Cu2AgInP2O8 (C2/m, No. 12)
functional: MACE-MPA-0 (machine-learned potential)
remark: doubtful: the cell and its end members may not have kept one structure
mixing energy relative to Ag3InP2O8 and Cu3InP2O8 in the C2/m structure: -2.663 meV atom⁻¹